With GGA-PBE, we obtain for Ba4PbO5 (barium lead oxide) [I4/mmm] a crystallographic density Dx of 6.495 g/cm^3, a mean nearest-neighbour (NN) spacing of 2.699 angstrom, an a-axis length of 3.931 angstrom, a c lattice constant of 27.67 angstrom and a mean distance between the lead site and the 6 closest atoms of 2.736 angstrom. With GGA-PBE, we obtain for Cd4S3Se [R3m] a crystallographic density Dx of 4.805 g/cm^3, a mean nearest-neighbour (NN) spacing of 2.581 angstrom, an a-axis length of 4.240 angstrom, a c lattice constant of 41.60 angstrom and a mean distance between the cadmium site and the 4 closest atoms of 2.598 angstrom. With GGA-PBEsol, we obtain for ZrSiC2 [R3m] a crystallographic density Dx of 4.531 g/cm^3, a mean nearest-neighbour (NN) spacing of 1.969 angstrom, an a-axis length of 3.284 angstrom, a c lattice constant of 16.87 angstrom and a mean distance between the zirconium site and the 4 closest atoms of 2.142 angstrom. With GGA-PBE, we obtain for Ti2MoCo intermetallic [P2/m] a crystallographic density Dx of 7.163 g/cm^3, a mean nearest-neighbour (NN) spacing of 2.577 angstrom, an a-axis length of 2.754 angstrom, a b lattice parameter of 4.141 angstrom, a c lattice constant of 5.142 angstrom and a conventional unit cell angle β of 97.75 °. Calculations on Ta3SnO6 [P63/mcm] with GGA-PBE yield a crystallographic density Dx of 8.704 g/cm^3, a mean nearest-neighbour (NN) spacing of 2.160 angstrom, an a-axis length of 5.113 angstrom, a c lattice constant of 12.77 angstrom and a mean distance between the oxygen site and the 3 closest atoms of 2.121 angstrom. Calculations on ScYGaN3 (scandium yttrium gallium nitride) [P3m1] with GGA-PBEsol yield a crystallographic density Dx of 5.860 g/cm^3, a mean nearest-neighbour (NN) spacing of 2.239 angstrom, an a-axis length of 3.233 angstrom, a c lattice constant of 7.690 angstrom and a mean distance between the yttrium site and the 6 closest atoms of 2.346 angstrom. Calculations on CdHgZn2S4 (cadmium mercury zinc sulfide) [P1] (P1 configuration, 58% heteroatomic pairs) with GGA-PBEsol yield a crystallographic density Dx of 5.394 g/cm^3, a mean nearest-neighbour (NN) spacing of 2.374 angstrom, an a-axis length of 6.881 angstrom, a b lattice parameter of 7.917 angstrom and a c lattice constant of 7.918 angstrom. Experiment gives TiZn (Pm-3m) a = 3.146 Å (B2 (CsCl type)). Calculations on B2 TiZn [Pm-3m] with GGA-PBE yield a crystallographic density Dx of 6.066 g/cm^3, a mean nearest-neighbour (NN) spacing of 2.720 angstrom, an a-axis length of 3.141 angstrom and a mean distance between the zinc site and the 8 closest atoms of 2.720 angstrom. With GGA-PBE, we obtain for Co2Fe2Ni intermetallic [I4mm] a crystallographic density Dx of 8.504 g/cm^3, a mean nearest-neighbour (NN) spacing of 2.473 angstrom, an a-axis length of 2.487 angstrom, a c lattice constant of 18.20 angstrom and a mean distance between the cobalt site and the 14 closest atoms of 2.635 angstrom. Calculations on Ti4SSeTe6 [Pm] with rev-vdW-DF2 yield a crystallographic density Dx of 5.783 g/cm^3, a mean nearest-neighbour (NN) spacing of 2.680 angstrom, an a-axis length of 6.317 angstrom, a b lattice parameter of 3.653 angstrom, a c lattice constant of 13.29 angstrom and a conventional unit cell angle β of 90.06 °. With GGA-PBEsol, we obtain for Na2H2OTe [Pm] a crystallographic density Dx of 3.015 g/cm^3, a mean nearest-neighbour (NN) spacing of 1.662 angstrom, an a-axis length of 4.530 angstrom, a b lattice parameter of 4.671 angstrom, a c lattice constant of 4.986 angstrom and a conventional unit cell angle β of 90.34 °. Calculations on MnFeCo2 intermetallic [I-4m2] with GGA-PBE (remark: not the ground state) yield a crystallographic density Dx of 8.933 g/cm^3, a mean nearest-neighbour (NN) spacing of 2.452 angstrom, an a-axis length of 3.468 angstrom, a c lattice constant of 7.069 angstrom and a mean distance between the cobalt site and the 12 closest atoms of 2.468 angstrom. Calculations on MnFe3 intermetallic [Pm-3m] (+1.5% isotropic strain within the (001) plane) with GGA-PBEsol (remark: doubtful) yield a crystallographic density Dx of 9.153 g/cm^3, a mean nearest-neighbour (NN) spacing of 2.413 angstrom, a shortest Mn nearest-neighbour distance of 2.413 angstrom, a longest Mn bond length in the first coordination shell of 2.452 angstrom and an out-of-plane strain ε⊥ for the (001) orientation of -1.696 %. With PBE+D3(BJ), we obtain for Rb5PCl2 [P4/mmm] a crystallographic density Dx of 2.416 g/cm^3, a mean nearest-neighbour (NN) spacing of 3.228 angstrom, an a-axis length of 5.935 angstrom, a c lattice constant of 10.33 angstrom and a mean distance between the chlorine site and the 5 closest atoms of 3.166 angstrom. With GGA-PBE, we obtain for HfZrTaN3 (hafnium zirconium tantalum nitride) [P21/m] a crystallographic density Dx of 11.86 g/cm^3, a mean nearest-neighbour (NN) spacing of 2.225 angstrom, an a-axis length of 5.550 angstrom, a b lattice parameter of 3.179 angstrom, a c lattice constant of 7.819 angstrom and a conventional unit cell angle β of 90.27 °. Calculations on Cu2InGaO4 (copper indium gallium oxide) [P2/m] with GGA-PBEsol yield a crystallographic density Dx of 6.349 g/cm^3, a mean nearest-neighbour (NN) spacing of 1.892 angstrom, an a-axis length of 5.467 angstrom, a b lattice parameter of 3.136 angstrom, a c lattice constant of 6.024 angstrom and a conventional unit cell angle β of 108.0 °. With GGA-PBEsol, we obtain for Sc5AlN6 (scandium aluminum nitride) [P-6m2] a crystallographic density Dx of 3.661 g/cm^3, a mean nearest-neighbour (NN) spacing of 2.099 angstrom, an a-axis length of 3.653 angstrom, a c lattice constant of 13.18 angstrom and a mean distance between the scandium site and the 4 closest atoms of 2.129 angstrom. Calculations on NaAgO [F-43m] (+1% biaxial strain in the (001) plane) with GGA-PBEsol yield a crystallographic density Dx of 5.518 g/cm^3, a mean nearest-neighbour (NN) spacing of 2.430 angstrom, a shortest Na nearest-neighbour distance of 2.430 angstrom, a longest Na bond length in the first coordination shell of 2.430 angstrom and an out-of-plane strain ε⊥ for the (001) orientation of -0.532 %. With GGA-PBE, we obtain for MnNiAgAl [P4mm] a crystallographic density Dx of 7.398 g/cm^3, a mean nearest-neighbour (NN) spacing of 2.570 angstrom, an a-axis length of 2.819 angstrom, a c lattice constant of 7.020 angstrom and a mean distance between the aluminum site and the 12 closest atoms of 2.632 angstrom. With GGA-PBE, we obtain for Zr10Al3Sn3 intermetallic [P-62m] a crystallographic density Dx of 6.371 g/cm^3, a mean nearest-neighbour (NN) spacing of 2.861 angstrom, an a-axis length of 8.405 angstrom, a c lattice constant of 5.749 angstrom and a mean distance between the tin site and the 11 closest atoms of 3.077 angstrom. Calculations on PtMg2 intermetallic [Fm-3m] with GGA-PBE yield a crystallographic density Dx of 6.543 g/cm^3, a mean nearest-neighbour (NN) spacing of 2.718 angstrom, an a-axis length of 6.278 angstrom and a mean distance between the magnesium site and the 4 closest atoms of 2.718 angstrom. With GGA-PBE, we obtain for CdMnTe2 (cadmium manganese telluride) [P4/mmm] (remark: not the ground state) a crystallographic density Dx of 6.554 g/cm^3, a mean nearest-neighbour (NN) spacing of 2.982 angstrom, an a-axis length of 4.218 angstrom, a c lattice constant of 6.018 angstrom and a minimum nearest-neighbour distance for Cd of 2.982 angstrom. With rev-vdW-DF2, we obtain for W4STe7 [Pm] a crystallographic density Dx of 9.336 g/cm^3, a mean nearest-neighbour (NN) spacing of 2.656 angstrom, an a-axis length of 6.033 angstrom, a b lattice parameter of 3.487 angstrom, a c lattice constant of 14.04 angstrom and a conventional unit cell angle β of 90.09 °. With GGA-PBE, we obtain for K3SbTe4 [R3c] a crystallographic density Dx of 3.825 g/cm^3, a mean nearest-neighbour (NN) spacing of 3.052 angstrom, an a-axis length of 12.36 angstrom, a c lattice constant of 14.77 angstrom and a mean first-shell distance at the Te site of 2.769 angstrom.